Calculated properties

When Y4ScSe4 in I4/m, no. 87 is calculated with DFT (r2SCAN), the field gradient Vzz (Se) is -1.03 ×10²¹ V/m² and the field gradient's asymmetry (Se) is 0.27.

We ran DFT (r2SCAN) on Sr2CuPtO6 in R-3, no. 148 and found that its net moment is 0.3 μB/atom.

When CsCo(SeO4)2 in P-1 is calculated with r2SCAN+U, the quadrupole coupling size (Co) is 218 MHz, the highest NQR line (Co) is 46.6 MHz, the field gradient Vzz (Se) is -6.00 ×10²¹ V/m² and the field gradient's asymmetry (Se) is 0.26.

When Hf8Sn in I4/mmm, no. 139 is calculated with DFT (r2SCAN), the energy of formation is -0.1 eV/atom.

We ran DFT (r2SCAN) on BaSi2 in P6/mmm and found that its nearest neighbours (Si–Si) is 2.38 Å and its nearest neighbours (Ba–Si) is 3.50 Å.

We ran r2SCAN+U on Fe5O3F7 in C2, no. 5 and found that its energy above hull is 35 meV/atom and its density is 4.44 g/cm³.

When Ba3In(BO3)3 in R-3, no. 148 is calculated with DFT (r2SCAN), the r2SCAN gap without the coupling is 4.36 eV.

When BiRu2O6 in P-31m, no. 162 is calculated with DFT (r2SCAN), the bulk modulus is 145 GPa.

When Pa(SO4)2F in P-3m1, no. 164 is calculated with DFT (r2SCAN), the mean electron mass is 5.30 m_e.

We ran DFT (r2SCAN) on Ti4NiZn3 in P4/mmm and found that its volume is 15 Å³/atom.

We ran r2SCAN+rVV10 on FeC6N6H4 in P21/c and found that its electron mass (along [10−1]) is 4.8 m_e, its electron mass (along b) is 7.7 m_e and its electron mass (at 9° from [101]) is 9.4 m_e.

When NaGd2CuS4 in Cmcm, no. 63 is calculated with DFT (r2SCAN), the quadrupole coupling size (Gd) is 55.8 MHz, the highest NQR line (Gd) is 28.2 MHz, the field gradient Vzz (Cu) is 2.12 ×10²¹ V/m², the field gradient's asymmetry (Cu) is 0.70, the quadrupole coupling size (Cu) is 11.3 MHz and the highest NQR line (Cu) is 6.09 MHz.